SiCl4 on α-cristobalite SiO2(101) with 4.9 F/nm², coverage 0.61 per nm², intact by CCSD(T)-corrected RPA+rSE//r²SCAN+rVV10 (remark: not checked against measurements) => E_slab+ads − E_slab − E_ads,free -0.31 eV
Ru(chd)(CO)3 adsorbed on Ru(0001) precovered with 10.1 H per nm², 1.59 nm² cell, chd: 1,3-cyclohexadiene by optB88-vdW//rev-vdW-DF2 (remark: the same calculation in rev-vdW-DF2 missed its lab check on clean surfaces; the search may have missed a lower arrangement of the layer) => chemisorption or physisorption energy (negative if bound) -2.85 eV, adsorption energy difference from the bare surface (positive if weaker) 0.59 eV
HCOOH adsorbed on hydroxylated α-Al2O3(0001), with 15.3 bridging OH per nm², coverage 0.73 per nm², intact by ωB97M-V//r²SCAN+rVV10 (remark: not checked against measurements) => E_slab+ads − E_slab − E_ads,free -0.94 eV
Ru(acac)3 adsorbed on hydroxylated monoclinic HfO2(-111), with 2.3 terminal OH and 2.3 bridging OH per nm², coverage 0.57 per nm², intact by ωB97M-V//r²SCAN+rVV10 (remark: not checked against measurements; partly dissociated, with a bond stretched by over 18%) => E_slab+ads − E_slab − E_ads,free -2.60 eV
SiH(NMe2)3 adsorbed on TiN(111), with a full layer of NH in the places of the next N, coverage 1.08 per nm², intact by vdW-DF2 (remark: not checked against measurements; an idealized termination) => E_slab+ads − E_slab − E_ads,free -0.63 eV
PhSH adsorbed on β-Si3N4(0001) with 6.0 NH2 and 6.0 NH per nm², coverage 0.67 per nm², intact by HSE06-D3//r²SCAN+rVV10 (remark: not checked against measurements) => E_slab+ads − E_slab − E_ads,free -0.64 eV
C2H2 on Ni(111) by r²SCAN+rVV10//rev-vdW-DF2 (remark: the same calculation in rev-vdW-DF2 missed its lab check) => chemisorption or physisorption energy (negative if bound) -2.99 eV, reaction energy of formation from gaseous CH4 and gaseous H2 1.92 eV
SiH2Cl2 on a Si0.5Ge0.5(100) slab with Si-bound OH and Ge-bound H on each dimer, on alternating sides of the row, coverage 0.82 per nm², intact by RPBE-D3//r²SCAN+rVV10 (remark: not checked against measurements; one random arrangement of the alloy) => E_slab+ads − E_slab − E_ads,free -0.45 eV
HCl on SH/H-terminated Ge(100)-(2×1), one of each per dimer, with the SH groups all on one side of the dimer row, coverage 0.78 per nm², intact by RPBE-D3//r²SCAN+rVV10 (remark: not checked against measurements) => E_slab+ads − E_slab − E_ads,free -0.32 eV
TiI4 on an unpassivated Si(100) wafer surface, p(2×2) with buckled dimers, coverage 0.85 per nm², intact by r²SCAN+rVV10 (remark: this method missed its lab check; at best metastable, as a reacted form is lower in r2SCAN+rVV10) => E_slab+ads − E_slab − E_ads,free -2.84 eV
CH3CHCHN(CH3)CH3 on Ni/Si-terminated NiSi(111) by RPBE//rev-vdW-DF2 (remark: the same calculation in rev-vdW-DF2 missed its lab check) => chemisorption or physisorption energy (negative if bound) -0.46 eV, formation energy taking CH4(g), NH3(g) and H2(g) as reference states 5.32 eV
H2 adsorbed on CH2CHCH2-precovered Rh(111) with 2.0 CH2CHCH2 per nm², 1.01 nm² cell by rev-vdW-DF2 (remark: this method missed its lab check on clean surfaces; it may split as it lands) => chemisorption or physisorption energy (negative if bound) -0.39 eV, adsorption energy difference from the bare surface (positive if weaker) 0.08 eV
W(CO)6 on freestanding 1L-MoS2, coverage 0.72 per nm², intact by ωB97M-V//r²SCAN+rVV10 (remark: not checked against measurements) => E_slab+ads − E_slab − E_ads,free -0.45 eV
Co(tmeda)Cl2 adsorbed on Co/Si-terminated CoSi(100) precovered with 14.1 Si per nm², 1.56 nm² cell, tmeda: tetramethylethylenediamine by optB88-vdW//rev-vdW-DF2 (remark: the same calculation in rev-vdW-DF2 missed its lab check on clean surfaces; the surface itself rearranges; an adsorbed state may be short-lived) => chemisorption or physisorption energy (negative if bound) -2.28 eV
HNMe2 adsorbed on bare monoclinic ZrO2(-111), coverage 0.75 per nm², intact by RPBE-D3//r²SCAN+rVV10 => E_slab+ads − E_slab − E_ads,free -1.39 eV
CH3NCH2(ads) on TiSi2(111) (C54 phase, Si termination) with a precoverage of 8.8 Si/nm², 1.36 nm² cell by rev-vdW-DF2 (remark: this method missed its lab check on clean surfaces) => chemisorption or physisorption energy (negative if bound) -1.45 eV, adsorption energy difference from the bare surface (positive if weaker) 0.31 eV